Simulation summary

CaRuB4 in #55, Mössbauer signal from 99Ru nuclei by r2SCAN → ruthenium isomer shift referenced to metallic ruthenium -0.17 mm/s, Ru Mössbauer quadrupole coupling constant e²qQ -0.15 mm/s, principal EFG component Vzz at the Ru site -1.99 ×10²¹ V/m², ηQ(Ru) 0.92
EuGeRuO6 in #149, Mössbauer signal from 99Ru nuclei by r2SCAN → ruthenium isomer shift referenced to metallic ruthenium 0.10 mm/s
La3Ru2Au in #123, Mössbauer signal from 99Ru nuclei by r2SCAN → ruthenium isomer shift referenced to metallic ruthenium -0.02 mm/s, Ru Mössbauer quadrupole coupling constant e²qQ 0.16 mm/s, principal EFG component Vzz at the Ru site 2.07 ×10²¹ V/m², ηQ(Ru) 0.00
Zr9Mo4Ru in #194, Mössbauer signal from 99Ru nuclei by r2SCAN → ruthenium isomer shift referenced to metallic ruthenium 0.45 mm/s, Ru Mössbauer quadrupole coupling constant e²qQ 0.79 mm/s, principal EFG component Vzz at the Ru site 10.3 ×10²¹ V/m², ηQ(Ru) 0.00
FeRuIr in #44, Mössbauer signal from 99Ru nuclei by r2SCAN → ruthenium isomer shift referenced to metallic ruthenium -0.09 mm/s
Y5RuIr2 in #55, Mössbauer signal from 99Ru nuclei by r2SCAN → ruthenium isomer shift referenced to metallic ruthenium 0.36 mm/s, Ru Mössbauer quadrupole coupling constant e²qQ -0.68 mm/s, principal EFG component Vzz at the Ru site -8.84 ×10²¹ V/m², ηQ(Ru) 0.56
Y3RuBi in #11, Mössbauer signal from 99Ru nuclei by r2SCAN+rVV10 → ruthenium isomer shift referenced to metallic ruthenium 0.18 mm/s, Ru Mössbauer quadrupole coupling constant e²qQ -0.46 mm/s, principal EFG component Vzz at the Ru site -5.91 ×10²¹ V/m², ηQ(Ru) 0.39
Sc4Ru2CuSn in R-3m, 99Ru Mössbauer spectrum by r2SCAN → ruthenium isomer shift referenced to metallic ruthenium 0.01 mm/s, Ru Mössbauer quadrupole coupling constant e²qQ -0.01 mm/s, principal EFG component Vzz at the Ru site -0.123 ×10²¹ V/m², ηQ(Ru) 0.00
Sc4CoRu2In in R-3m, 99Ru Mössbauer spectrum by r2SCAN → ruthenium isomer shift referenced to metallic ruthenium 0.00 mm/s, Ru Mössbauer quadrupole coupling constant e²qQ -0.07 mm/s, principal EFG component Vzz at the Ru site -0.96 ×10²¹ V/m², ηQ(Ru) 0.57
Y3RuCu in #59, Mössbauer signal from 99Ru nuclei by r2SCAN → ruthenium isomer shift referenced to metallic ruthenium 0.19 mm/s, Ru Mössbauer quadrupole coupling constant e²qQ 0.48 mm/s, principal EFG component Vzz at the Ru site 6.18 ×10²¹ V/m², ηQ(Ru) 0.15
Na6RuF12 in #2, Mössbauer signal from 99Ru nuclei by r2SCAN → ruthenium isomer shift referenced to metallic ruthenium 0.07 mm/s, Ru Mössbauer quadrupole coupling constant e²qQ -0.13 mm/s, principal EFG component Vzz at the Ru site -1.68 ×10²¹ V/m², ηQ(Ru) 0.38
TmRuGa3 in #221, Mössbauer signal from 99Ru nuclei by r2SCAN → ruthenium isomer shift referenced to metallic ruthenium -0.40 mm/s, Ru Mössbauer quadrupole coupling constant e²qQ 0.22 mm/s, principal EFG component Vzz at the Ru site 2.84 ×10²¹ V/m², ηQ(Ru) 0.00
NaBa3Ru2O9 in P63/mmc, 99Ru Mössbauer spectrum by r2SCAN → ruthenium isomer shift referenced to metallic ruthenium 0.21 mm/s, Ru Mössbauer quadrupole coupling constant e²qQ -0.42 mm/s, principal EFG component Vzz at the Ru site -5.36 ×10²¹ V/m², ηQ(Ru) 0.00
NaAgRuBr6 in #163, Mössbauer signal from 99Ru nuclei by r2SCAN+rVV10 → ruthenium isomer shift referenced to metallic ruthenium -0.53 mm/s, Ru Mössbauer quadrupole coupling constant e²qQ 1.39 mm/s, principal EFG component Vzz at the Ru site 18.0 ×10²¹ V/m², ηQ(Ru) 0.08
GaRuSbO6 in #102, Mössbauer signal from 99Ru nuclei by r2SCAN → ruthenium isomer shift referenced to metallic ruthenium -0.24 mm/s, Ru Mössbauer quadrupole coupling constant e²qQ 1.42 mm/s, principal EFG component Vzz at the Ru site 18.3 ×10²¹ V/m², ηQ(Ru) 0.14
Sc3RuPd2 in #123, Mössbauer signal from 99Ru nuclei by r2SCAN → ruthenium isomer shift referenced to metallic ruthenium -0.08 mm/s, Ru Mössbauer quadrupole coupling constant e²qQ 0.45 mm/s, principal EFG component Vzz at the Ru site 5.75 ×10²¹ V/m², ηQ(Ru) 0.00